First-principles data

r²SCAN gives CsGaS$_2$ (space group R$\bar{3}$m) a formation energy of -0.93 eV atom⁻¹.